Computed values

PtAg₃(100) surface [I4/mmm], 6.1 Å slab by HSE12s+SOC (remark: doubtful: it includes the strain energy of another functional's geometry) => specific surface energy 1.06 J/m^2
PtCuAl(110) surface [F4̄3m], 8.2 Å slab by HSE (remark: doubtful: it includes the strain energy of another functional's geometry) => specific surface energy 1.13 J/m^2
Ca₃Zn₂Si₄(001) surface [C2/m], 16.2 Å slab by HISS (remark: doubtful: it includes the strain energy of another functional's geometry) => specific surface energy 1.16 J/m^2
LaScSe2 [R-3m], (11-20) surface, 15.9 Å film by r²SCAN => specific surface energy 0.90 J/m^2
Rb₂LiVS₄(010) surface [Fddd], 9.8 Å slab by r²SCAN => specific surface energy 0.27 J/m^2
RbHg₂InTe₄(010) surface [I222], 8.8 Å slab by GGA-PBEsol => specific surface energy 0.11 J/m^2
TaMn [Pm-3m], (110) surface, 8.6 Å film by r2SCAN+rVV10 => specific surface energy 3.27 J/m^2
Rh₄Ni(110) surface [I4/m], 12.5 Å slab by GGA-PBEsol => specific surface energy 2.97 J/m^2
VNi(001) surface [P4/nmm], 10.8 Å slab by PET-OMat-S (machine-learned potential) => specific surface energy 3.14 J/m^2
PdTe5 [P2/m], (100) surface, 15.3 Å film by r2SCAN+SOC (remark: doubtful: it includes the strain energy of another functional's geometry) => specific surface energy 0.27 J/m^2
BaCu₂Si(112̄0) surface [P6₃/mmc], 10.3 Å slab by HSE12s (remark: doubtful: it includes the strain energy of another functional's geometry) => specific surface energy 0.78 J/m^2
ZrCu₃(0001) surface [P6₃/mmc], 6.3 Å slab by r²SCAN => specific surface energy 1.89 J/m^2
Cs₅H₄Br(010) surface [C2/m], 9.1 Å slab by BEEF-vdW (remark: doubtful: it includes the strain energy of another functional's geometry) => specific surface energy 0.22 J/m^2
Ni2InGa2 [P-3m1], (0001) surface, 9.7 Å film by WC (remark: doubtful: it includes the strain energy of another functional's geometry) => specific surface energy 1.48 J/m^2
ScAgZn2 [Fm-3m], (110) surface, 4.5 Å film by LDA (remark: doubtful: it includes the strain energy of another functional's geometry) => specific surface energy 1.54 J/m^2
ScAsS(100) surface [P4/nmm], 5.5 Å slab by r²SCAN => specific surface energy 1.21 J/m^2
WAlO4 [C2/m], (110) surface, 14.5 Å film by LDA (remark: doubtful: it includes the strain energy of another functional's geometry) => specific surface energy 1.77 J/m^2
ScZr₅N₆(010) surface [C2/m], 9.6 Å slab by HSE (remark: doubtful: it includes the strain energy of another functional's geometry) => specific surface energy 2.97 J/m^2
BaAu2GaGe [P4/nmm], (100) surface, 4.6 Å film by LDA (remark: doubtful: it includes the strain energy of another functional's geometry) => specific surface energy 0.94 J/m^2
La₂PdCuGe₂(112̄0) surface [P6̄m2], 4.3 Å slab by optB88-vdW (remark: doubtful: it includes the strain energy of another functional's geometry) => specific surface energy 1.34 J/m^2
PtAg₈(001) surface [I4/mmm], 8.0 Å slab by PET-OMAD-S (machine-learned potential) => specific surface energy 1.24 J/m^2
Pd₅Sn(010) surface [Cmmm], 11.4 Å slab by GGA-PBEsol => specific surface energy 1.85 J/m^2
B₃N₂P(100) surface [I4̄m2], 4.2 Å slab by PBEsol+D3(BJ) (remark: doubtful: it includes the strain energy of another functional's geometry) => specific surface energy 2.20 J/m^2
Rb₂CaZn₂S₄(010) surface [C2/m], 5.9 Å slab by r²SCAN => specific surface energy 0.66 J/m^2
K4HgP2 [R-3m], (11-20) surface, 5.6 Å film by GGA-PBEsol => specific surface energy 0.25 J/m^2
K₂PdNiH₆(112̄0) surface [P3̄m1], 5.6 Å slab by r²SCAN => specific surface energy 0.34 J/m^2
Ti₃Cu₂O(001) surface [P4₁32], 5.0 Å slab by BEEF-vdW (remark: doubtful: it includes the strain energy of another functional's geometry) => specific surface energy 2.05 J/m^2
USiS(100) surface [P4/nmm], 7.4 Å slab by r²SCAN (remark: doubtful: it includes the strain energy of another functional's geometry) => specific surface energy 1.22 J/m^2
Zn4O3S [I-42m], (100) surface, 9.6 Å film by GGA-PBEsol => specific surface energy 1.60 J/m^2
ordered Hf₀.₅Zr₂.₅Ru₂(110) surface [P4/mmm], 6.9 Å slab by r²SCAN => specific surface energy 2.09 J/m^2
NaSrAs(110) surface [F4̄3m], 12.6 Å slab by SOGGA => specific surface energy 0.57 J/m^2
MgMo₂Si₂(100) surface [P4/mbm], 9.9 Å slab by PET-OMAD-S (machine-learned potential) => specific surface energy 2.50 J/m^2